Calculated properties

HSE06 gives Ta in an interstitial position (Ta_i) in cubic ordered ZnSe0.25S0.75 [P-43m] (chemically ordered alloy) a distance from the Ta atom to its nearest neighbour, S (charge +3) of 2.57 Å, a distance from the Ta atom to its nearest neighbour, S (charge +2) of 2.64 Å, a distance from the Ta atom to its nearest neighbour, Zn (charge +1) of 2.50 Å and a distance from the Ta atom to its nearest neighbour, S (charge -1) of 2.45 Å.